Formula	Space group	System	Theory	Remark	Result
Föppl-structure LiO	-	(0001)-plane biaxial strain: +1.5%	DFT (LDA)	doubtful	directional harmonic mean hole mass ⟨1/m<sub>h</sub>*⟩⁻¹ 2.495 m_e
GeSi<sub>2</sub>C<sub>3</sub>	P6<sub>3</sub>mc	(11-20)-plane biaxial strain: -0.8%	GFN1-xTB (tight binding)	-	directional harmonic mean hole mass ⟨1/m<sub>h</sub>*⟩⁻¹ 1.128 m_e; strain energy 1.977 meV/atom; ⟨σ<sub>∥</sub>⟩ (tension positive) -3.441 GPa
ZrTiO4	C2/m	+1.6% uniaxial strain along [010]	DFT-PBEsol	-	directional harmonic mean hole mass ⟨1/m<sub>h</sub>*⟩⁻¹ 2.683 m_e; strain energy 2.053 meV/atom; σ (uniaxial, tension positive) 3.335 GPa
GaScO<sub>3</sub>	R3c	keeping the GaAlO<sub>3</sub> lattice	AM05	-	directional harmonic mean hole mass ⟨1/m<sub>h</sub>*⟩⁻¹ 1.853 m_e